Formula & Space group & Method & Volume [Å³/atom] \\
\hline
monoclinic ordered Al0.25In0.5Ga0.25P0.75Sb0.25 & Pm, #6 & SevenNet-0 (machine-learned potential) & 25.7 \\
cubic ordered PtSe0.25S0.75 & Pm-3m, #221 & GFN1-xTB (tight binding) & 17.4 \\
monoclinic Ti2N2Se & C2/m, #12 & PET-OMat-S (machine-learned potential) & 13.1 \\
Ba4N4ClF & C2 & GGA-PBEsol & 21.6 \\
monoclinic TiTa2O6 & Cm, #8 & r²SCAN & 11.4 \\
monoclinic InBiTe3 & Cm, #8 & SCAN+rVV10 & 32.8 \\
Co3Ni3GeSi5 & Pmm2 & GGA-PBEsol & 11.3 \\
Ga2Sn2Bi & P4/mbm & r²SCAN & 25.1 \\